Within r²SCAN, cubic VCoRhCu (space group F-43m, #216) is found to have a partial DOS of V 3d states at EF per eV and V atom of 0.57, a partial DOS of Co 3d states at EF per eV and Co atom of 0.46, a partial DOS of Rh 4d states at EF per eV and Rh atom of 0.29 and a partial DOS of Cu 3d states at EF per eV and Cu atom of 0.13.
orthorhombic Pd₆Zn₅Si (space group Immm, #71) was studied in r²SCAN, where its partial DOS of Pd 4d states at EF per eV and Pd atom equals 0.26, its partial DOS of Zn 3d states at EF per eV and Zn atom equals 0.007 and its partial DOS of Si 3p states at EF per eV and Si atom equals 0.63.
Within r²SCAN, tetragonal Zr₃TaFe₄ (space group P4/mmm, #123) is found to have a partial DOS of Zr 4d states at EF per eV and Zr atom of 0.37, a partial DOS of Ta 5d states at EF per eV and Ta atom of 0.54 and a partial DOS of Fe 3d states at EF per eV and Fe atom of 0.38.
Ba2InGa4Ge3 (space group P-4m2) was studied in r²SCAN, where its partial DOS of Ba 5d states at EF per eV and Ba atom equals 0.24, its partial DOS of In 5s states at EF per eV and In atom equals 0.088, its partial DOS of In 5p states at EF per eV and In atom equals 0.18, its partial DOS of Ga 4s states at EF per eV and Ga atom equals 0.072, its partial DOS of Ga 4p states at EF per eV and Ga atom equals 0.18 and its partial DOS of Ge 4s states at EF per eV and Ge atom equals 0.052.
monoclinic PtNb₈S₂₀ (space group C2/m, #12) was studied in r2SCAN+rVV10, where its partial DOS of Pt 5d states at EF per eV and Pt atom equals 0.073, its partial DOS of Nb 4d states at EF per eV and Nb atom equals 0.61 and its partial DOS of S 3p states at EF per eV and S atom equals 0.10.
Within r²SCAN, orthorhombic Ti₂VGa (space group Ama2, #40) is found to have a partial DOS of Ti 3d states at EF per eV and Ti atom of 1.01, a partial DOS of V 3d states at EF per eV and V atom of 0.78, a partial DOS of Ga 4s states at EF per eV and Ga atom of 0.019 and a partial DOS of Ga 4p states at EF per eV and Ga atom of 0.22.
cubic Y₄IrAl (space group F-43m, #216) was studied in r²SCAN, where its partial DOS of Y 4d states at EF per eV and Y atom equals 0.69, its partial DOS of Ir 5d states at EF per eV and Ir atom equals 0.17 and its partial DOS of Al 3p states at EF per eV and Al atom equals 0.32.
hexagonal MoCrGaC (space group P6₃mc, #186) was studied in r²SCAN, where its partial DOS of Mo 4d states at EF per eV and Mo atom equals 0.72, its partial DOS of Cr 3d states at EF per eV and Cr atom equals 0.59, its partial DOS of Ga 4s states at EF per eV and Ga atom equals 0.002, its partial DOS of Ga 4p states at EF per eV and Ga atom equals 0.078 and its partial DOS of C 2p states at EF per eV and C atom equals 0.036.
hexagonal Zr₆FeSe₂ (space group P-62m, #189) was studied in r²SCAN, where its partial DOS of Zr 4d states at EF per eV and Zr atom equals 0.61, its partial DOS of Fe 3d states at EF per eV and Fe atom equals 0.60 and its partial DOS of Se 4p states at EF per eV and Se atom equals 0.047.
monoclinic BaCu₁₀P₄ (space group C2/m, #12) was studied in r²SCAN, where its partial DOS of Ba 5d states at EF per eV and Ba atom equals 0.15, its partial DOS of Cu 3d states at EF per eV and Cu atom equals 0.11 and its partial DOS of P 3p states at EF per eV and P atom equals 0.37.
orthorhombic ZrTa₂Sn (space group Cmcm, #63) was studied in r²SCAN, where its partial DOS of Zr 4d states at EF per eV and Zr atom equals 0.72, its partial DOS of Ta 5d states at EF per eV and Ta atom equals 0.69, its partial DOS of Sn 5s states at EF per eV and Sn atom equals 0.006 and its partial DOS of Sn 5p states at EF per eV and Sn atom equals 0.10.
Within r²SCAN, cubic TaRh₂Zn (space group Fm-3m, #225) is found to have a partial DOS of Ta 5d states at EF per eV and Ta atom of 0.80, a partial DOS of Rh 4d states at EF per eV and Rh atom of 0.70 and a partial DOS of Zn 3d states at EF per eV and Zn atom of 0.007.
Within r²SCAN, orthorhombic Ba₂AuAl₃ (space group Fmmm, #69) is found to have a partial DOS of Ba 5d states at EF per eV and Ba atom of 0.88, a partial DOS of Au 5d states at EF per eV and Au atom of 0.11 and a partial DOS of Al 3p states at EF per eV and Al atom of 0.97.
Sr2CrPt4Ga3 (space group P-4m2) was studied in r²SCAN, where its partial DOS of Sr 4d states at EF per eV and Sr atom equals 0.37, its partial DOS of Cr 3d states at EF per eV and Cr atom equals 0.60, its partial DOS of Pt 5d states at EF per eV and Pt atom equals 0.28, its partial DOS of Ga 4s states at EF per eV and Ga atom equals 0.12 and its partial DOS of Ga 4p states at EF per eV and Ga atom equals 0.49.
Sc2WRu3 (space group Cmmm) was studied in r²SCAN, where its partial DOS of Sc 3d states at EF per eV and Sc atom equals 0.12, its partial DOS of W 5d states at EF per eV and W atom equals 0.46 and its partial DOS of Ru 4d states at EF per eV and Ru atom equals 0.18.
Within r2SCAN+rVV10, tetragonal La₅S₈ (space group I-4, #82) is found to have a partial DOS of La 5d states at EF per eV and La atom of 0.16, a partial DOS of La 4f states at EF per eV and La atom of 0.065 and a partial DOS of S 3p states at EF per eV and S atom of 0.77.
Within r²SCAN, Y6ZnGa2 (space group Immm) is found to have a partial DOS of Y 4d states at EF per eV and Y atom of 0.62, a partial DOS of Zn 3d states at EF per eV and Zn atom of 0.017, a partial DOS of Ga 4s states at EF per eV and Ga atom of 0.013 and a partial DOS of Ga 4p states at EF per eV and Ga atom of 0.30.
Within r²SCAN, Y2Rh2Cu (space group C2/c) is found to have a partial DOS of Y 4d states at EF per eV and Y atom of 0.42, a partial DOS of Rh 4d states at EF per eV and Rh atom of 0.34 and a partial DOS of Cu 3d states at EF per eV and Cu atom of 0.14.
tetragonal MgPt₂Ag (space group I4/mmm, #139) was studied in r²SCAN, where its partial DOS of Pt 5d states at EF per eV and Pt atom equals 0.31 and its partial DOS of Ag 4d states at EF per eV and Ag atom equals 0.069.
tetragonal ScMgNi (space group I4mm, #107) was studied in r²SCAN, where its partial DOS of Sc 3d states at EF per eV and Sc atom equals 0.65 and its partial DOS of Ni 3d states at EF per eV and Ni atom equals 0.43.
orthorhombic Y₆RhZn₅ (space group Cmmm, #65) was studied in r²SCAN, where its partial DOS of Y 4d states at EF per eV and Y atom equals 0.85, its partial DOS of Rh 4d states at EF per eV and Rh atom equals 0.20 and its partial DOS of Zn 3d states at EF per eV and Zn atom equals 0.013.
Within r²SCAN, orthorhombic SrGaZr₂N₄ (space group Cmcm, #63) is found to have a partial DOS of Sr 4d states at EF per eV and Sr atom of 0.077, a partial DOS of Ga 4s states at EF per eV and Ga atom of 0.010, a partial DOS of Ga 4p states at EF per eV and Ga atom of 0.018, a partial DOS of Zr 4d states at EF per eV and Zr atom of 0.57 and a partial DOS of N 2p states at EF per eV and N atom of 0.059.
Within r²SCAN, orthorhombic TiSn (space group Pnma, #62) is found to have a partial DOS of Ti 3d states at EF per eV and Ti atom of 0.54, a partial DOS of Sn 5s states at EF per eV and Sn atom of 0.004 and a partial DOS of Sn 5p states at EF per eV and Sn atom of 0.047.
rhombohedral La₄Ag₃In (space group R-3m, #166) was studied in r²SCAN, where its partial DOS of La 5d states at EF per eV and La atom equals 1.28, its partial DOS of La 4f states at EF per eV and La atom equals 0.098, its partial DOS of Ag 4d states at EF per eV and Ag atom equals 0.085, its partial DOS of In 5s states at EF per eV and In atom equals 0.037 and its partial DOS of In 5p states at EF per eV and In atom equals 0.35.